When a neutral gallium self-interstitial in rhombohedral Al₆Ga₂Ag₃ (R3̄m) (44-atom cell, from the pure elements) is calculated with MS-PBEl (remark: doubtful: it includes the strain energy of another functional's geometry), the energy of formation is 2.22 eV. We ran DFT (PBEsol) on a neutral barium-on-sodium antisite defect (11-fold site) in rhombohedral BaNa₄As₂ (R3̄m) (28-atom cell, from the pure elements) (remark: doubtful) and found that its energy of formation is 0.01 eV. We ran hybrid DFT (HSE06) on a neutral gold vacancy (site 2 of 6) in orthorhombic In₃AgAu₁₂ (Amm2) (32-atom cell, from the pure elements) (remark: doubtful: it includes the strain energy of another functional's geometry) and found that its energy of formation is 0.47 eV. We ran r2SCAN+rVV10 on a neutral cobalt vacancy (6-fold site) in tetragonal NiCo₅S₈ (I4̄m2) (28-atom cell, from the pure elements) and found that its energy of formation is 2.60 eV. We ran DFT (PBEsol) on a neutral copper-on-platinum antisite defect in monoclinic Cu₄PtCo₃ (P2/m) (32-atom cell, from the pure elements) and found that its energy of formation is 0.27 eV. We ran TM on a neutral phosphorus-on-indium antisite defect (site 1 of 2) in triclinic Al₃Ga₂In₂P₇ (P1) (28-atom cell, from the pure elements) (remark: doubtful: it includes the strain energy of another functional's geometry) and found that its energy of formation is 2.26 eV. When a neutral antimony-on-gallium antisite defect (5-fold site) in tetragonal Ga₃Pt₄Sr₂Sb (P4̄m2) (30-atom cell, from the pure elements) is calculated with SOGGA (remark: doubtful: it includes the strain energy of another functional's geometry), the energy of formation is -0.02 eV. We ran mBEEF on a neutral P-on-Sb antisite in In5P3Sb2 (C2) (40-atom cell, from the pure elements) (remark: doubtful: it includes the strain energy of another functional's geometry) and found that its energy of formation is -0.16 eV. We ran vdW-DF-C09 on a neutral copper vacancy (next to 4 Al, 3 Cu and 4 Ir) in trigonal Al₃Cu₃Ir₂ (P3m1) (32-atom cell, from the pure elements) (remark: doubtful: it includes the strain energy of another functional's geometry) and found that its energy of formation is 0.21 eV. When a neutral hydrogen interstitial in tetragonal Cu₃AgPt (I4mm) (25-atom cell, from the pure elements) is calculated with hybrid DFT (HSE06) (remark: doubtful: it includes the strain energy of another functional's geometry), the energy of formation is 0.19 eV. We ran DFT (PBEsol) on a neutral sulfur vacancy (site 1 of 6) in monoclinic ordered ZnS₀.₇₅Se₀.₂₅ (Cm) (32-atom cell, from the pure elements) and found that its energy of formation is 3.74 eV. We ran rVV10 on a neutral Ta-on-Te antisite (2-fold site) in TaTe5 (Cmcm) (36-atom cell, Ta-rich) (remark: doubtful) and found that its energy of formation is 1.54 eV. We ran hybrid DFT (HSE06) on a neutral Rh-on-Ti antisite (next to 8 Ti) in Ti5Rh3 (Im-3m) (32-atom cell, Rh-rich) (remark: doubtful: it includes the strain energy of another functional's geometry) and found that its energy of formation is -3.15 eV. We ran DFT-LDA on a neutral calcium-on-indium antisite defect in cubic InCu₄Ca (F4̄3m) (24-atom cell, from the pure elements) (remark: doubtful: it includes the strain energy of another functional's geometry) and found that its energy of formation is 0.49 eV. We ran optB88-vdW on a neutral Cu-on-Ta antisite (14-fold site) in Ta4Cu3 (P6/mmm) (28-atom cell, Cu-rich) (remark: doubtful: it includes the strain energy of another functional's geometry) and found that its energy of formation is 0.79 eV. When a neutral germanium-on-silicon antisite defect (site 2 of 5) in trigonal Ge₂Si₅C (P3m1) (32-atom cell, from the pure elements) is calculated with WC (remark: doubtful: it includes the strain energy of another functional's geometry), the energy of formation is 0.10 eV.